At the PBE level, neutral hydrogen in an interstitial position in Ge6 Si7 Sn1 (space group Cm, #8) (42 atoms per supercell) shows a largest atomic shift in the host crystal of 0.534 Å.